crystal  symmetry  theory  calculated smallest valence-to-conduction band separation at the same k-point [eV]
CeCmBr6  Amm2  HSE06 hybrid DFT  4.03